First-principles data

[MACE-MPA-0 (machine-learned potential)] Hf3Ru2Pd (P4/mmm, no. 123): ΔE_f = -0.74 eV/atom
[DFT-LDA] CdAl2SeTe3 (P1, no. 1): calculated E_g (direct) = 1.567 eV
[DFT (PBEsol)] BaGaSb (P3m1, no. 156) (remark: doubtful): total (electronic + ionic) dielectric constant = 31.5
[HSE03] MnPtNi2 (C2/m, no. 12): atomic volume = 13.3 Å3/atom
[hybrid DFT (HSE06)] WPtAg (P4/nmm, no. 129) (remark: without LO-TO splitting): highest phonon wavenumber at q = 0 (without LO–TO splitting) = 225 1/cm
[DFT (PBEsol)] MgLaCu2 (Fm-3m, no. 225): ΔE_f = -0.11 eV/atom
[DSH] Ag2ZrCl6 (R-3, no. 148): calculated energy gap = 5.46 eV
[PET-OMat-S (machine-learned potential)] Sr2MnSnO6 (I4/m), +2.4% biaxial strain in the (001) plane: atomic volume = 13.0 Å3/atom
[DFT (r2SCAN)] LaAg2Al3 (P6/mmm), on the lattice of LaPd2Al3: DOS near E_F (about ±0.2 eV) = 0.250 states/eV per atom
[DFT (PBEsol)] Zr4NiCo (I422): atomic volume = 17.6 Å3/atom
[PET-OMat-S (machine-learned potential)] Nb2PdSi2 (Immm, no. 71), uniaxial [100] strain of -1.5%: atomic volume = 15.4 Å3/atom
[DFT (PBEsol)] PbSnSSe (R3m, no. 160), uniaxial [1-100] strain of +1.6%: atomic volume = 26.1 Å3/atom
[HSEsol] In2Ga5P4As3 (Cm): calculated energy gap = 1.58 eV
[DFT (PBEsol)] MnOsAl (P4/nmm, no. 129), uniaxial [100] strain of -1%: atomic volume = 12.4 Å3/atom
[DFT (r2SCAN)] TiW3B4 (Pmm2, no. 25): DOS near E_F (about ±0.2 eV) = 0.324 states/eV per atom
[AM05] VRh (Pm-3m, no. 221), constrained to the VCo lattice: total magnetic moment per atom = 0.62 μB per atom